Compound	Case	Theory	Effective coordination number of lead	Average first-shell bond length of Pb [Å]	Effective coordination number of hafnium	Average first-shell bond length of Hf [Å]	Effective coordination number of oxygen	Average first-shell bond length of O [Å]
Pca2₁ HfO2 with 9.38% Pb on cation sites, compensated by vacancies on 4.69% of O sites	stress-free, one quasi-random Hf29Pb3O61 cell	r2SCAN+rVV10	5.6	2.420	6.4	2.119	3.2	2.125